{"formula": "BaCu4Se3", "sg": "Cmcm", "case": "Cl_Se center (6-fold site), substitution level 1/12", "xc": "r2SCAN+SOC", "remark": "doubtful: it includes the strain energy of another functional's geometry", "substitution energy [eV]": 0.29}